a-SiO2 with 4.1 F atoms/nm², etch step (*O)SiF3 + HF(g) + H2O(g) → *OH + H2O(g) + SiF4(g) (HF breaking the last Si-O back bond, with H2O as the proton's relay; once the site has reacted with 1 HF), at the Si that starts bonded to F at 1.56, F at 1.57, F at 1.57 and O at 1.61 Å, whose 1.61 Å bond breaks, 1.45 nm² cell by r2SCAN+rVV10 (remark: one patch of a glass that a learned potential made; one site of one small amorphous model; the saddle may be that of another motion; the surface is metastable, as it has a lower form; so low a frequency is only rough) -> lower bound on the transition state's imaginary frequency 58 cm-1
(010)-oriented β-Ga2O3 with a hydroxylated surface, 5.8 terminal and 5.8 bridge-bonded OH per nm², reaction O-Sn(iPr)(NMe2)2* + H2O → O-Sn(iPr)(NMe2)(OH)* + HNMe2 (co-reactant's ligand exchange; following O-H* + Sn(iPr)(NMe2)3 → O-Sn(iPr)(NMe2)2* + HNMe2; the grafted Sn is bonded to one O and two OH of the surface), 1.37 nm² cell by r2SCAN+rVV10 (remark: the reference surface relaxed to a lower form) -> lower bound on the transition state's imaginary frequency 446 cm-1
(111)-oriented silicon in which every top surface atom carries one H atom, etch step (*Si)3SiH + Br(g) → (*Si)3Si• + HBr(g) (Br• taking H), 1.15 nm² cell by r2SCAN+rVV10 (remark: the saddle may be that of another motion; so low a frequency is only rough) -> lower bound on the transition state's imaginary frequency 14 cm-1
(2×1) phase of H-capped Si(001), reaction CH3(g) + H* → CH4(g) (abstraction by a radical) at a surface Ge atom next to Ge, 2.36 nm² cell by r2SCAN+rVV10 (remark: so low a frequency is only rough) -> lower bound on the transition state's imaginary frequency 137 cm-1
GaN(10-10) surface passivated with one fluorine atom on every top-layer gallium and one hydrogen atom on every top-layer nitrogen, etch step *Ga + *NH2 + HF(g) → *Ga-F + NH3(g) (HF turning NH2 into NH3; once the site has reacted with 1 HF), 0.99 nm² cell by r2SCAN+rVV10 (remark: the saddle covers only a later part of the step; so low a frequency is only rough) -> lower bound on the transition state's imaginary frequency 178 cm-1